Computed values

* borophosphosilicate glass with three B and two P to 14 Si (modelled as Si28B6P4O75), reaction P=O + NH3 → P(NH2)-OH of one molecule with one P=O bond, at one 1.45 Å bond picked for a low transition state, with the attacked P bonded to O at 1.45, O at 1.56, O at 1.57 and O at 1.58 Å, and the double bond's O to P at 1.45 Å, the 1st of 2 such, at the transition state: r²SCAN+rVV10 (remark: the glass is a bond-switching model) net atomic charge on the attacked P (Bader) 3.70 e, net charge of the double-bond O atom (Bader partitioning) -1.41 e, Bader charge on the N atom of the molecule -1.46 e, Bader charge on the transferred H atom 0.59 e